First-principles data

Crystal  Space group  Theory  Result
La4O3N  Cmmm  DFT-r2SCAN  2p orbital population per N atom (occupied states) 3.9; centroid of the occupied N 2p PDOS (EF = 0) -3.09 eV
CrMn₂InN  P4/mmm, No. 123  DFT-r2SCAN  Cr 3d PDOS at EF (states/eV/Cr atom) 0.64; Mn 3d PDOS at EF (states/eV/Mn atom) 0.53; In 5s PDOS at EF (states/eV/In atom) 0.054; In 5p PDOS at EF (states/eV/In atom) 0.25; N 2p PDOS at EF (states/eV/N atom) 0.12